BEEF-vdW predicts that LaYSi₂O₇ [C2, No. 5] (remark: doubtful: the cell and its end members may not have kept one structure) has a ΔE_mix vs. C2/m Y₂Si₂O₇ and C2/m La₂Si₂O₇ of -2.581 meV per atom.